Calculated properties

## ordered Ga0.5Al0.5N (space group P3m1, No. 156), (11-20) facet, 7.9 Å film
SevenNet-l3i5 (machine-learned potential) results
surface formation energy: 1.92 J m⁻²

## B2 RuZr (space group Pm-3m, No. 221), (110) facet, 11.4 Å film
PBEsol results
surface formation energy: 2.33 J m⁻²

## fcc LaH3, (110) facet, 7.9 Å film
LDA results
remark: doubtful: it includes the strain energy of another functional's geometry
surface formation energy: 0.93 J m⁻²

## In2GaNAs2 (space group Imm2), (100) surface, 7.8 Å film
PBE results
surface formation energy: 0.26 J m⁻²

## Pb4SnSe4Te (space group R3m, No. 160), (11-20) facet, 8.7 Å film
PBEsol results
surface formation energy: 0.35 J m⁻²

## corundum-type In2O3 (space group R-3c, No. 167), (0001) facet, 9.8 Å film
LDA results
remark: doubtful: it includes the strain energy of another functional's geometry
surface formation energy: 1.24 J m⁻²

## rhombohedral LaOF (space group R-3m), (0001) surface, 20.1 Å film
r2SCAN results
surface formation energy: 0.92 J m⁻²

## hcp Ru, (10-10) facet, 11.6 Å film
LDA results
surface formation energy: 3.59 J m⁻²

## RhSi (space group P2_1/c, No. 14), (010) facet, 9.2 Å film
PET-OMAD-S (machine-learned potential) results
surface formation energy: 1.91 J m⁻²

## Cu3Au-type PtNi3, (111) facet, 8.4 Å film
MEAM (force field) results
surface formation energy: 1.61 J m⁻²

## WPt3 (space group I4/mmm), (100) surface, 5.9 Å film
PBE results
surface formation energy: 2.38 J m⁻²

## HfWO4 (space group Pmmm, No. 47), (010) facet, 3.4 Å film
r2SCAN results
remark: doubtful: it includes the strain energy of another functional's geometry
surface formation energy: 1.41 J m⁻²

## InAlAs2 (space group P-3m1), (10-10) surface, 13.3 Å film
PBEsol results
surface formation energy: 0.65 J m⁻²

## wurtzite AlSb (space group P63mc), (10-10) surface, 7.5 Å film
PBEsol results
surface formation energy: 0.54 J m⁻²

## ordered Ta0.5Nb0.5C (space group P4/mmm, No. 123), (110) facet, 4.4 Å film
PW91 results
remark: doubtful: it includes the strain energy of another functional's geometry
surface formation energy: 1.71 J m⁻²

## In4P2AsSb (space group Cm, No. 8), (010) facet, 8.6 Å film
PET-OMat-S (machine-learned potential) results
surface formation energy: 0.42 J m⁻²

## wurtzite InSb, (10-10) facet, 15.9 Å film
WC results
remark: doubtful: it includes the strain energy of another functional's geometry
surface formation energy: 0.41 J m⁻²

## hcp Ir (space group P6_3/mmc, No. 194), (10-10) facet, 14.1 Å film
r2SCAN results
surface formation energy: 2.44 J m⁻²

## L21 MnNi2Si, (110) facet, 6.0 Å film
PBE results
surface formation energy: 1.50 J m⁻²

## HfZr4N5 (space group Immm), (010) surface, 4.5 Å film
PET-OMAD-S (machine-learned potential) results
surface formation energy: 1.46 J m⁻²

## zinc-blende AlP (space group F-43m, No. 216), (110) facet, 9.7 Å film
r2SCAN results
remark: doubtful: it includes the strain energy of another functional's geometry
surface formation energy: 1.05 J m⁻²

## Hf2CN (space group R-3m), (11-20) surface, 8.0 Å film
PBEsol results
surface formation energy: 3.49 J m⁻²

## ScH2Cl (space group P6/mmm, No. 191), (11-20) facet, 3.6 Å film
PBE results
surface formation energy: 0.34 J m⁻²

## Rb2LiFeF6 (space group P-3m1, No. 164), (11-20) facet, 6.1 Å film
PBEsol results
remark: doubtful: it includes the strain energy of another functional's geometry
surface formation energy: 0.26 J m⁻²